First-principles data

- (110)-oriented Ti2CuAl surface [Pmmm], film 4.6 angstroms in thickness: DFT-r2SCAN density of states within about 0.2 eV of the Fermi energy 1.153 states/eV per atom
- AgF2 [P21/c], atomically thin sheet, 2 layers thick: PBE+D3(BJ) ionization energy 7.1 eV
- Sn3S5Se [R3], atomically thin sheet, 2 layers thick: HSE06@PBE (remark: doubtful) ionization energy 7.2 eV
- GaF3 [R-3c], (10-10) surface, 5.7 Å film: DFT-PBEsol (remark: doubtful) surface energy γ 0.8 J m-2
- (001)-oriented Pt surface [Fm-3m], film 11.9 angstroms in thickness: DFT-PBE electron work function 5.7 eV [experiment: Pt (Fm-3m): work function = 5.7 eV (approximate mid-value of reported values)]
- CoNiAlIn [I4/mmm]: DFT-PBEsol density of states within about 0.4 eV of the Fermi energy 0.545 states/eV per atom, degree of spin polarisation around E_F 0.03 %, largest on-site spin moment 0.623 μB, mixing energy relative to CoNiIn2 and CoNiAl2 in the P4/mmm structure 80.19 meV atom⁻¹
- PdAu [P4/nmm], Ga substituting for Pd, 1 in 16: PET-MAD-S 1.6 (machine-learned potential) substitutional energy -1.7 eV
- PtNiGeSi [Pmn21]: PET-OMat-S (machine-learned potential) E_form -0.4 eV/atom